{"formula": "W_Ni substitutional defect at the NiAl(110)/Ru(0001) coincidence-lattice interface", "case": "most open Ni site substituted, 1 solute/0.93 nm², supercell of 8:15 surface cells, relative rotation 30°, strain in Ru -0.2% and -2.2%", "xc": "r2SCAN", "remark": "not checked against measurements; an idealized interface, with no sites tried inside the Ru", "solute segregation energy, referenced to a substitutional site in bulk NiAl (negative values favour segregation) [eV]": -0.95}